Simulation summary

Pd substituting for Co in Co (space group Fm-3m) (1 in 27) was studied in GGA-PBEsol, where its mean density of states in a window of roughly ±0.4 eV centred on E$_F$ equals 1.115 states/eV per atom, its spin polarisation near the Fermi level equals -62.67 %, its cell spin magnetic moment equals 42.85 Bohr magnetons and its largest atomic spin magnetic moment equals 1.660 Bohr magnetons. A P$_{S}$ center (next to 1 Cu and 3 Zn) in trigonal CuZnS$_2$ (space group P3m1) (biaxial ε$_∥$ = +2% on (0001), 25% P) was studied in WC, where its mean density of states in a window of roughly ±0.4 eV centred on E$_F$ equals 0.664 states/eV per atom. Si substituting for Al in Al (space group Fm-3m) (1 in 27) was studied in GGA-PBE (remark: doubtful: the k-mesh, or the interpolation on it, may be too coarse), where its mean density of states in a window of roughly ±0.4 eV centred on E$_F$ equals 0.439 states/eV per atom. Within r2SCAN+rVV10, bcc molybdenum is found to have a mean density of states in a window of roughly ±0.4 eV centred on E$_F$ of 0.536 states/eV per atom. Within DFT-LDA, a Ge$_{Si}$ center in orthorhombic TiSi (titanium monosilicide) (space group Cmmm) (dopant: Ge, 12.5%) is found to have a mean density of states in a window of roughly ±0.4 eV centred on E$_F$ of 0.596 states/eV per atom. An ultrathin sheet of TiBr$_3$ (titanium tribromide) was studied in r²SCAN (remark: doubtful), where its mean density of states in a window of roughly ±0.4 eV centred on E$_F$ equals 0.386 states/eV per atom and its spin polarisation near the Fermi level equals 99.82 %. Within DFT-LDA, orthorhombic La$_2$Pd$_4$As$_3$P (space group Amm2) is found to have a mean density of states in a window of roughly ±0.4 eV centred on E$_F$ of 0.327 states/eV per atom and an enthalpy of mixing ΔH$_{mix}$ from the I4/mmm end members LaPd$_2$As$_2$ and LaPd$_2$P$_2$ of -0.694 meV atom⁻¹. A15 trichromium silicide was studied in GGA-PBE, where its mean density of states in a window of roughly ±0.4 eV centred on E$_F$ equals 0.678 states/eV per atom. Within GGA-PBE, orthorhombic nickel germanide (space group Pnma) is found to have a mean density of states in a window of roughly ±0.4 eV centred on E$_F$ of 0.336 states/eV per atom. Within DFT-LDA, a Mo$_{Hf}$ center in hexagonal Ta$_2$Hf$_2$CN$_3$ (space group P$\bar{6}$m2) (1 in every 8 substituted) is found to have a mean density of states in a window of roughly ±0.4 eV centred on E$_F$ of 0.306 states/eV per atom. A Ga$_{Si}$ center (next to 1 Co, 6 Ni and 6 Si) in rhombohedral CoNi$_3$Si$_4$ (space group R3) (1 in every 16 substituted) was studied in r²SCAN, where its mean density of states in a window of roughly ±0.4 eV centred on E$_F$ equals 0.283 states/eV per atom. Within r²SCAN, Co substituting for Pt in PtHg2 (space group P4/mmm) (1 in 8) (remark: doubtful) is found to have a mean density of states in a window of roughly ±0.4 eV centred on E$_F$ of 0.336 states/eV per atom. β-cobalt aluminide was studied in DFT-LDA (remark: doubtful: the average over energy may be far from the value at the Fermi level itself, and can even change the other way), where its mean density of states in a window of roughly ±0.4 eV centred on E$_F$ equals 0.411 states/eV per atom. A Va$_{Cu}^{0}$ center (site 2 of 3) in eta2-AlCu (cell size N$_{atoms}$ = 30) was studied in GGA-PBE (remark: doubtful), where its mean density of states in a window of roughly ±0.4 eV centred on E$_F$ equals 0.211 states/eV per atom. Within GGA-PBEsol, hexagonal Ta$_2$NbN$_3$ (space group P$\bar{6}$) is found to have a mean density of states in a window of roughly ±0.4 eV centred on E$_F$ of 0.126 states/eV per atom. monoclinic PtPdTe$_2$Se$_2$ (space group Pm) was studied in r²SCAN, where its mean density of states in a window of roughly ±0.4 eV centred on E$_F$ equals 0.347 states/eV per atom. rhombohedral Ta$_3$WMo$_3$ (space group R3m) (ε$_{biaxial}$ = -2.25%, strain plane (0001)) was studied in DFT-LDA, where its mean density of states in a window of roughly ±0.4 eV centred on E$_F$ equals 0.491 states/eV per atom. A F$_{O}$ center (6-fold site) in tetragonal Sr$_2$ZrRuO$_6$ (space group I4/m) (dopant: F, 16.7%) was studied in GGA-PBEsol, where its mean density of states in a window of roughly ±0.4 eV centred on E$_F$ equals 0.373 states/eV per atom, its spin polarisation near the Fermi level equals -53.31 %, its cell spin magnetic moment equals 0.999 Bohr magnetons and its largest atomic spin magnetic moment equals 0.553 Bohr magnetons. Within r²SCAN, face-centered cubic palladium (remark: doubtful) is found to have a mean density of states in a window of roughly ±0.4 eV centred on E$_F$ of 1.539 states/eV per atom. Within r²SCAN, a Va$_{Al}^{0}$ center in theta-Al$_2$Cu (cell size N$_{atoms}$ = 24) is found to have a mean density of states in a window of roughly ±0.4 eV centred on E$_F$ of 0.348 states/eV per atom. A Si$_{As}$ center in lautite (CuAsS) (1 in every 8 substituted) was studied in GGA-PBEsol, where its mean density of states in a window of roughly ±0.4 eV centred on E$_F$ equals 0.189 states/eV per atom. A Va$_{Si}^{0}$ center (next to 4 Co) in orthorhombic Co$_3$NiSi$_8$ (space group Pmmm) (cell size N$_{atoms}$ = 24) was studied in GGA-PBE, where its mean density of states in a window of roughly ±0.4 eV centred on E$_F$ equals 0.353 states/eV per atom. tetragonal GaScP$_2$ (space group P4/mmm) was studied in WC (remark: doubtful: the average over energy may be far from the value at the Fermi level itself, and can even change the other way), where its mean density of states in a window of roughly ±0.4 eV centred on E$_F$ equals 0.360 states/eV per atom. An Au$_{Ni}$ center in C15 HfNi$_2$ (space group Fd$\bar{3}$m) (1 in every 16 substituted) was studied in DFT-LDA, where its mean density of states in a window of roughly ±0.4 eV centred on E$_F$ equals 0.805 states/eV per atom.